{"formula": "BiSb₃", "sg": "#166", "xc": "r2SCAN", "V/N [Å^3/atom]": 33.4}
{"formula": "Ca₂PtIn", "sg": "#123", "xc": "r2SCAN", "density of states within about 0.2 eV of the Fermi energy [states/eV per atom]": 0.468}
{"formula": "IrNiSi4", "sg": "R-3m", "xc": "OFR2", "density of states within about 0.2 eV of the Fermi energy [states/eV per atom]": 0.209}
{"formula": "NbNi2Cu", "sg": "I4/mmm", "xc": "LDA", "V/N [Å^3/atom]": 12.0}
{"formula": "Ba2TlO3Br", "sg": "P4/nmm", "xc": "r²SCAN+D3(BJ)", "formation energy [eV per atom]": -2.21}
{"formula": "Zr2Pd3Ag", "sg": "P4mm", "xc": "PBEsol", "basal-plane ρλ [10⁻¹⁶ Ω m²]": 15.52, "ρλ along the c-axis [10⁻¹⁶ Ω m²]": 28.07, "Poisson's ratio (Voigt–Reuss–Hill average)": 0.337, "v_L (polycrystal) [km/s]": 4.918, "shear sound speed (polycrystalline) [km/s]": 2.437, "Debye temperature from elastic constants [K]": 315.9}
{"formula": "Ag₂InBSe₄", "sg": "#82", "xc": "LDA", "lowest optical phonon frequency at Γ (imaginary shown as negative) [1/cm]": 21.66}
{"formula": "BaAuCu", "sg": "#187", "xc": "HSE06", "V/N [Å^3/atom]": 27.2}
{"formula": "Ge₃Sn₃Se₂Te₄", "sg": "#12", "xc": "HSE06", "formation energy [eV per atom]": -0.17}
{"formula": "Ba₂MgAu", "sg": "#156", "xc": "WC", "formation energy [eV per atom]": -0.24}
{"formula": "SrPtAl₂Si", "sg": "#107", "xc": "optB88-vdW", "V/N [Å^3/atom]": 19.9}
{"formula": "ordered GeS₀.₂Se₀.₄Te₀.₄", "sg": "#160", "xc": "PBEsol", "remark": "without LO-TO splitting", "highest-frequency Γ mode without LO–TO splitting [1/cm]": 226}
{"formula": "BaGeAs₂O₈", "sg": "#12", "xc": "r2SCAN", "length of lattice vector a [Å]": 8.106, "lattice constant b [Å]": 5.324, "length of lattice vector c [Å]": 7.813, "ρ [g/cm3]": 4.823, "β (conventional cell) [deg]": 94.98}
{"formula": "ordered Sn₀.₃Si₀.₇", "sg": "#119", "case": "(001) in-plane biaxial strain of -1.5%, no out-of-plane cell relaxation", "xc": "LDA", "density of states within about 0.2 eV of the Fermi energy [states/eV per atom]": 0.156, "E_strained − E_unstrained [meV per atom]": 5.996, "half-trace of the in-plane stress tensor (compression negative) [GPa]": -2.725}
{"formula": "CuIn₂PS₂", "sg": "#119", "xc": "PBEsol", "remark": "without LO-TO splitting", "highest-frequency Γ mode without LO–TO splitting [1/cm]": 328}
{"formula": "ordered In₀.₅Ga₁.₅O₃", "sg": "#8", "xc": "r2SCAN", "formation energy [eV per atom]": -2.01}